According to DFT (PBEsol), the Pd_Ag defect in AgZr3 in P4/mmm, No. 123 (under -1% of biaxial strain in the (001) plane, 1 in 8) has an average DOS within approximately ±0.4 eV of the Fermi level of 1.240 states/eV per atom.

According to PBE+D3(BJ), the Cl_S defect (next to 3 W) in NbS4W in P-6m2, No. 187 (1 in 16) has an average DOS within approximately ±0.4 eV of the Fermi level of 0.379 states/eV per atom.

According to DFT-LDA, a neutral Fe vacancy in NaFeAs in P4/nmm (24-atom cell) has an average DOS within approximately ±0.4 eV of the Fermi level of 0.596 states/eV per atom.

At the DFT (PBE) level, a neutral Hf vacancy in HfMoCN in P3m1 (36-atom cell) shows an average DOS within approximately ±0.4 eV of the Fermi level of 0.325 states/eV per atom.

At the DFT-LDA level, the neutral H_i defect in face-centered cubic Ti (27-atom cell) shows an average DOS within approximately ±0.4 eV of the Fermi level of 1.567 states/eV per atom.

According to r²SCAN+D3(BJ), the Bi_Te defect (site 2 of 2) in SSe2TeZr2 in P3m1, No. 156 (1 in 8) has an average DOS within approximately ±0.4 eV of the Fermi level of 0.361 states/eV per atom.

According to DFT-LDA, the C_P defect (next to 4 Mo and 2 W) in MoP3TaW in Amm2, No. 38 (16.7% C) has an average DOS within approximately ±0.4 eV of the Fermi level of 0.384 states/eV per atom.

According to optB88-vdW, GeS2Se2Si in P21/m, No. 11 (remark: doubtful) has an average DOS within approximately ±0.4 eV of the Fermi level of 0.183 states/eV per atom.